DFT results

Task: estimate the r²SCAN on HSE06 geometries result for a lithium interstitial defect neighboring an indium atom occupying a hafnium lattice site in monoclinic hafnium dioxide (P2₁/c) (charge +1, spin 1/2, about C1 symmetry, nucleus: O with 3 Hf at 2.13 to 2.16 Å and 1 O at 2.33 Å, with the most spin).
Answer: ¹⁷O NQCC -7.10 MHz and spin density integrated over the atom's Voronoi cell 0.437 electrons